Calculated properties

Compound  Symmetry  Case  Theory  Remark  Result
Cr4 Cu1 Fe1 Se8  #216  -  r²SCAN  -  formation energy -0.73 eV per atom
As10 Ba3 Gd2 Th5  #164  -  r2SCAN+rVV10  -  G-modulus 43 GPa; Young modulus 107 GPa
K2 O9 Ta2 W1  #99  -  r²SCAN  -  net magnetic moment μ 0.00 μB per atom
Ca5 Mn4 O10  #5  -  r2SCAN+U  -  calculated energy band gap 1.16 eV
Br4 Cl2 Mg3  #15  -  r2SCAN+rVV10  -  formation energy -1.88 eV per atom
Br2 H2 Si1  #43  -  r2SCAN+rVV10  -  atomic volume 22.9 Å³/atom
Ba2 Cu1 Na1 O3  #123  -  PBE  -  formation energy -1.85 eV per atom
Ag1 Se4 Tl2 V1  #70  -  r2SCAN+rVV10  -  calculated energy band gap 1.11 eV
LiSiON  Pna21  -  r²SCAN  -  atomic volume 9.9 Å³/atom
Cu1 Ni3  #129  -  r²SCAN  the magnetic order is undecided  maximum on-site magnetic moment 0.82 μB; Js 0.55 T; absolute spin polarisation at the Fermi level 65 %; E(lowest non-FM order) − E(FM) 0.0 meV per magnetic atom
Ca1 F5 La1  #19  no spin  r²SCAN  -  ρ_calc 4.50 g/cm3; crystal binding energy relative to isolated atoms 5.79 eV per atom
Bi1 Pd1  #194  -  r²SCAN  -  bulk modulus B 100 GPa